DFT results

[r2SCAN] monoclinic TlBSe3 (Cc) (remark: signs depend on the cell's orientation): second-harmonic coefficient (d33) = 58.8 pm/V, second-harmonic coefficient (d31) = -26.2 pm/V, second-harmonic coefficient (d11) = 21.1 pm/V, second-harmonic coefficient (d12) = 9.45 pm/V, second-harmonic coefficient (d13) = 8.50 pm/V, second-harmonic coefficient (d32) = -3.16 pm/V
[r2SCAN] tetragonal ZnGa2GeN4 (I-42m) (remark: signs depend on the cell's orientation): second-harmonic coefficient (d14) = -5.16 pm/V
[r2SCAN] tetragonal CuGaSiSe4 (I-4) (remark: signs depend on the cell's orientation): second-harmonic coefficient (d14) = 32.1 pm/V, second-harmonic coefficient (d31) = 31.2 pm/V
[r2SCAN] ScSnF7 (P21) (remark: signs depend on the cell's orientation): second-harmonic coefficient (d22) = -0.07 pm/V, second-harmonic coefficient (d16) = -0.06 pm/V, second-harmonic coefficient (d14) = -0.05 pm/V, second-harmonic coefficient (d23) = -0.04 pm/V
[r2SCAN] tetragonal ordered Ba0.5Sr0.5CuSF (P4mm) (remark: signs depend on the cell's orientation): second-harmonic coefficient (d31) = -5.32 pm/V, second-harmonic coefficient (d33) = -0.13 pm/V
[r2SCAN] tetragonal Sr(PF6)2 (strontium hexafluorophosphate) (P-4m2) (remark: signs depend on the cell's orientation): second-harmonic coefficient (d31) = -0.28 pm/V
[r2SCAN] monoclinic Cd5(BO3)3Cl (Cm) (remark: signs depend on the cell's orientation): second-harmonic coefficient (d12) = 2.53 pm/V, second-harmonic coefficient (d11) = -1.92 pm/V, second-harmonic coefficient (d32) = 1.68 pm/V, second-harmonic coefficient (d13) = -1.53 pm/V, second-harmonic coefficient (d31) = -1.36 pm/V, second-harmonic coefficient (d33) = -0.67 pm/V
[r2SCAN] monoclinic InAs3O9 (Cc) (remark: signs depend on the cell's orientation): second-harmonic coefficient (d32) = 2.04 pm/V, second-harmonic coefficient (d33) = -1.68 pm/V, second-harmonic coefficient (d11) = 0.97 pm/V, second-harmonic coefficient (d31) = -0.76 pm/V, second-harmonic coefficient (d13) = -0.45 pm/V, second-harmonic coefficient (d12) = -0.19 pm/V